Q: What does r²SCAN give for the 193Ir Mössbauer spectrum of hexagonal MgIrZnSi (No. 186)?
A: The δ(Ir) relative to metallic Ir is 0.66 mm/s.

Q: What does r2SCAN+U+rVV10 give for rhombohedral Rb2Mn3Br8 (No. 166)?
A: The electron density-of-states effective mass is 0.22 mₑ, the Nc at 300 K is 2.6e+18 cm^-3, the energy difference from the first conduction band to the next with the same spin is 1.15 eV, the energy separation to the opposite-spin conduction band minimum is 0.27 eV, the effective hole mass is 2.8 mₑ and the density of states effective mass of holes is 2.3 mₑ.

Q: What does r2SCAN+rVV10 give for tetragonal KTlBr2 (No. 123)?
A: The E_f is -1.45 eV atom⁻¹.

Q: What does r²SCAN give for tetragonal ordered Mg0.5Zn0.5Au3 (No. 123)?
A: The bulk modulus B is 136 GPa.

Task: estimate the r²SCAN result for tetragonal Ba2Ag3Zn4In (No. 115).
Answer: mean atomic volume 23.8 Å³ per atom

Q: What does r²SCAN give for L12 ScIr3 (Pm-3m)?
A: The 3d orbital population per Sc atom (occupied states) is 1.9, the mean energy of the filled scandium 3d states measured from the Fermi level is -2.85 eV, the 5d orbital population per Ir atom (occupied states) is 7.9 and the mean energy of the filled iridium 5d states measured from the Fermi level is -2.96 eV.

Task: estimate the r²SCAN result for ZrTiC2 (R-3m).
Answer: ⟨V_Bader⟩(Zr) 11.1 Å^3, ⟨V_Bader⟩(Ti) 8.2 Å^3 and ⟨V_Bader⟩(C) 13.6 Å^3

Q: What does HSE06 give for monoclinic MgSn3Br2Cl6 (No. 12)?
A: The calculated direct band gap is 2.92 eV, the calculated Eg^SOC is 2.75 eV and the calculated lowest direct bandgap including spin-orbit interaction is 2.86 eV.